gaseous Cr(PF3)⁻, sextet, anion of: (trifluorophosphine)chromium
functional: ωB97M-V//ωB97X-D3(BJ)
remark: the quartet is spin-contaminated, so the true gap may differ much
ΔEel(sextet → quartet): 0.44 eV

WSi2 (I4/mmm), free-standing 0.77 nm diameter [001] nanowire, 27 atoms per repeat, as W9Si18
functional: RPBE on rescaled r²SCAN geometries
remark: run without spin, though it may be magnetic
Fermi-level DOS per atom: 0.927 states/(eV atom)

beta-Ga2O3 (C2/m), interstitial N, net spin 1 μB at charge +4 and 0 μB at charge +3
functional: HISS
remark: the same atoms are lower as another defect
ΔQ in the one-dimensional configuration coordinate diagram (+4/+3): 2.93 amu^½ Å
maximum atomic displacement between charge states +4 and +3: 0.21 Å

bare hexagonal La2O3(0001), Cl atom (bonded to 3 La of the surface) of the adsorbed product of the step HfCl4 → HfCl3* + Cl*, coverage 0.83 per nm²
functional: r²SCAN on r²SCAN+rVV10 geometries
remark: the product may have lower forms; a little less sure, as it converged slowly
q_Bader(Cl) with the core hole (hole charge included): 0.01 e
number of electrons gained by the adsorbate on core-hole formation from Bader analysis, which overestimates the charge transfer: 0.19